DFT results

compound & space group & system & functional & remark & result \\
\hline
UMn$_2$Ge$_2$ & #139 & +3.6% equibiaxial strain in (001) & DFT-HSE06 & - & N(E) within ~0.2 eV of E$_F$ 0.287 states/eV per atom; electron spin polarization in an energy window around E$_F$ -15.92 %; largest local magnetic moment (spin contribution) 4.146 μB \\
BaMn$_2$PBi & #107 & - & DFT-PBEsol & not the ground state & N(E) within ~0.2 eV of E$_F$ 0.757 states/eV per atom; electron spin polarization in an energy window around E$_F$ -18.85 %; largest local magnetic moment (spin contribution) 2.013 μB; local orbital moment on the most magnetic species 0.050 μB \\